Simulation summary

ordered Hg<sub>0.5</sub>Zn<sub>0.5</sub>Se<sub>0.5</sub>Te<sub>0.25</sub>S<sub>0.25</sub> (R3m)
functional: GGA-PBE
ΔE<sub>f</sub>: -0.36 eV/atom

Fe<sub>3</sub>Co<sub>3</sub>Ni<sub>2</sub>Pd (P31m)
functional: MACE-MPA-0 (machine-learned potential)
ΔE<sub>f</sub>: 0.04 eV/atom

ordered Hg<sub>0.25</sub>Mg<sub>0.25</sub>Zn<sub>0.5</sub>S<sub>0.5</sub>Se<sub>0.5</sub> (P1)
functional: GGA-PBE
ΔE<sub>f</sub>: -0.72 eV/atom

InTaO4 (Cmc21)
functional: GGA-PBEsol
ΔE<sub>f</sub>: -2.27 eV/atom

Li<sub>6</sub>CdBr<sub>8</sub> (Fm-3m)
functional: GGA-PBEsol
ΔE<sub>f</sub>: -1.53 eV/atom

InGaAlP3 (Cm)
functional: PET-MAD-S 1.6 (machine-learned potential)
ΔE<sub>f</sub>: -0.53 eV/atom

NaIn<sub>3</sub> (Fm-3m)
functional: LDA
ΔE<sub>f</sub>: -0.09 eV/atom

W2Si3Ge (Amm2)
functional: LDA
remark: doubtful: it includes the strain energy of another functional's geometry
ΔE<sub>f</sub>: -0.31 eV/atom

B<sub>2</sub>CTe (R3m), atomically thin sheet, 1-layer
functional: PET-OMat-S (machine-learned potential)
remark: doubtful: it includes the strain energy of another functional's geometry
ΔE<sub>f</sub>: 0.72 eV/atom

NiRu<sub>3</sub>GeSi (Pmn2<sub>1</sub>)
functional: LDA
remark: doubtful: it includes the strain energy of another functional's geometry
ΔE<sub>f</sub>: -0.26 eV/atom

SrCaHf2O4F4 (Pm)
functional: SevenNet-l3i5 (machine-learned potential)
ΔE<sub>f</sub>: -3.58 eV/atom

Ga3P2As (Cm)
functional: LDA
remark: doubtful: it includes the strain energy of another functional's geometry
ΔE<sub>f</sub>: -0.36 eV/atom